{"compound": "amorphous In-Zn oxide (In:Zn = 1:2)", "system": "O atom (bonded to 4 Zn; to 1 In and 3 Zn without the defect; 2.72 Å from the defect) at interstitial H (charge -1; as a hydroxyl; nearest metals Zn at 2.5 Å, Zn at 2.6 Å, Zn at 2.7 Å, Zn at 2.8 Å and Zn at 2.9 Å)", "method": "r²SCAN", "remark": "such values missed their lab check; a learned potential made the glass; it may ionize in a larger cell; metals trap two of the electrons, and in HSE06 such forms are almost never as stable as charge +1; includes a lasting rearrangement of the glass; the sign means little, as η is near 1", "electric quadrupole coupling constant C_Q of the O-17 nucleus [MHz]": 3.35, "electric field gradient asymmetry parameter": 0.91}
{"compound": "a-InGaZnO (In:Ga:Zn = 5:1:6)", "system": "O atom (bonded to 1 In and 3 Zn; 2.59 Å from the defect) at interstitial H (charge -1; as H on metal; nearest metals Zn at 1.7 Å, Zn at 1.8 Å, Zn at 2.9 Å, Zn at 2.9 Å and In at 3.1 Å)", "method": "HSE06 on r2SCAN geometries", "remark": "such values missed their lab check; a learned potential made the glass; usually not the lowest form at this charge", "electric quadrupole coupling constant C_Q of the O-17 nucleus [MHz]": 1.74}